Calculated properties

- V_N–2H complex near the Al2SiO5/GaN(0001) interface, 1.5 Å into the GaN from interface 1, the Ga face, (0001), of GaN against Al2SiO5: DFT-HSE06 (remark: one site in one model; a metastable level; the passivant doesn't stay bonded at the defect; the defect moves or rebonds away from this site; includes a wider rearrangement of the stack; an unsure charge correction; this method missed its lab check) defect transition level (+5/+4) above EV of GaN 2.00 eV
- a Ga dangling bond (backed by three N) with added Br near the interface of Si3N4 on the polar faces of GaN, 0.6 Å into the GaN from interface 1, the Ga face, (0001), of GaN against Si3N4: DFT-r2SCAN (remark: one site in one model; a metastable level in HSE06; the glass itself may hold the carrier; a lower structure may be missing; the passivant also bonds to other atoms; the carrier is trapped on other atoms nearby; the same calculation in HSE06 missed its lab check) defect transition level (+1/0) above EV of GaN 0.37 eV
- gallium vacancy near the heterointerface of pseudomorphic Al0.25Ga0.75N grown on GaN(0001), 6.1 Å into the Al0.25Ga0.75N from interface 2, the N face, (000-1), of GaN against Al0.25Ga0.75N, at a site bonded to 4 N: TASK (remark: one site in one model; one charge is only metastable; a broken-symmetry spin state; the same calculation in HSE06 missed its lab check) defect transition level (+1/0) above EV of GaN -0.08 eV
- V_N–H complex near the SiO2/polar GaN interface, 3.9 Å into the GaN from interface 1, the Ga face, (0001), of GaN against SiO2: HISS (remark: one site in one model; a metastable level in HSE06; the passivant doesn't stay bonded at the defect; the same calculation in HSE06 missed its lab check) defect transition level (+2/+1) above EV of GaN 2.84 eV